Calculated properties

Crystal, System, Functional, Remark, Result
an adlayer of atomic O on N-terminated ε-TaN(10-11), 1.12 nm² cell, RPBE//rev-vdW-DF2, "not checked against measurements; the surface itself rearranges; lies above a mixture of thinner and denser layers in rev-vdW-DF2; may be far too high, as forms that rebuild the surface were set aside", "E_form per adsorbate (mean, 13.4 nm⁻², O2(g) reference) -2.74 eV"
O/RhAl(110) adlayer system with atomic O on the mixed Al/Rh termination, in-plane cell area 1.01 nm², RPBE//rev-vdW-DF2, "not checked against measurements; the surface itself rearranges; at best metastable in rev-vdW-DF2; may be far too high, as forms that rebuild the surface were set aside", "E_form per adsorbate (mean, 15.8 nm⁻², O2(g) reference) -2.00 eV"